Computed values

Calculations on a shorted FeCAP made of (001)-oriented Pca21 Hf₀.₅Zr₀.₅O₂ and W(110) electrodes (8 cation planes thick, ordered alloy, bcc W strained to fit the film, abrupt single-domain model, polarization counted from cubic fluorite, with 1/2 F added for each outermost cation at its top interface, polarized away from the top interface, at the interface that the polarization points toward) with r2SCAN+rVV10 (remark: not checked against measurements) yield an areal density of contacts from the film's O to the electrode's W of 8.8 per nm², a shortest length of contacts from the film's O to the electrode's W of 2.02 Å, a mean length of contacts from the film's O to the electrode's W of 2.10 Å, an areal density of contacts from the film's Zr to the electrode's W of 15.1 per nm², a shortest length of contacts from the film's Zr to the electrode's W of 2.81 Å and a mean length of contacts from the film's Zr to the electrode's W of 3.25 Å.